| Formula | Symmetry | Case | Theory | Remark | Surface formation energy with respect to the bulk and H2 molecules [J m⁻²] |
|---|---|---|---|---|---|
| SnSi3 | Pmma | (001) surface, 11.4 Å film, hydrogen-capped | SevenNet-l3i5 (machine-learned potential) | - | 0.831 |
| 2H-germanium | - | (10-11) facet, H-terminated 10.9 Å slab | PET-OMAD-S (machine-learned potential) | - | 0.344 |
| zinc-blende SiGe | #216 | (110) facet, H-terminated 11.8 Å slab | DFT (PBEsol) | - | 0.244 |
| wurtzite silicon carbide | - | (11-20) facet, H-terminated 4.6 Å slab | MACE-MPA-0 (machine-learned potential) | - | -0.440 |
| Ge3Si | R3m | (11-20) surface, 7.9 Å film, hydrogen-capped | MS2 | doubtful: it includes the strain energy of another functional's geometry | 0.214 |
| BC8 silicon | - | (110) facet, H-terminated 7.1 Å slab | PET-OMat-S (machine-learned potential) | - | 0.029 |
| tetragonal SnSi2Ge3 | #119 | (100) facet, H-terminated 8.2 Å slab | DFT (PBE) | - | 0.263 |
| monoclinic GeSi3 | #12 | (100) facet, H-terminated 12.7 Å slab | MACE-MPA-0 (machine-learned potential) | - | 0.113 |
| C | Fd-3m | (110) surface, 6.3 Å film, hydrogen-capped | MACE-MPA-0 (machine-learned potential) | - | -1.553 |
| hexagonal diamond Sn | P63/mmc | (10-10) surface, 11.9 Å film, hydrogen-capped | PET-OMat-S (machine-learned potential) | - | 0.366 |
| SnSiGe2 | R3m | (11-20) surface, 4.1 Å film, hydrogen-capped | MACE-MPA-0 (machine-learned potential) | - | 0.179 |
| rhombohedral SnGe | #166 | (0001) facet, H-terminated 21.2 Å slab | DFT (PBEsol) | - | 0.425 |
| trigonal Si3GeSn2 | #156 | (11-20) facet, H-terminated 6.3 Å slab | DFT (PBE) | - | 0.169 |
| Si2GeSn | P3m1 | (11-20) surface, 8.1 Å film, hydrogen-capped | MACE-MPA-0 (machine-learned potential) | - | 0.144 |
| trigonal SnSi5 | #156 | (11-20) facet, H-terminated 6.0 Å slab | DFT (PBEsol) | - | 0.124 |